Simulation summary

Crystal & Case & Method & Mn 3d share of the extra electron's orbital in the relaxed anion [%] & C 2p share of the extra electron's orbital in the relaxed anion [%] & O 2p share of the extra electron's orbital in the relaxed anion [%] & C 2s share of the extra electron's orbital in the relaxed anion [%] & Share of the extra electron's orbital in the relaxed anion that lies outside the free atoms' occupied shells [%] & Root-mean-square radius of the extra electron's orbital in the relaxed anion [Å] \\
\hline
gaseous Mn(SiH3)(CO)4 & name: tetracarbonyl(silyl)manganese & ωB97M-V//ωB97X-D3(BJ) & 42 & 28 & 14 & 4 & 5 & 1.8 \\